At the B3LYP-D4/C-PCM with 12 explicit outer waters level, the aqueous [Hg(NH$_3$)(H$_2$O)$_5$]²⁺ ion (octahedral, spin multiplicity 1) shows a ⟨r(Hg–NH₃)⟩ of 2.123 Å, a mean Hg–O(H2O) bond length of 2.621 Å, a number of H-bonds donated to outer-shell waters of 12 and a count of accepted hydrogen bonds from outer-sphere water of 4.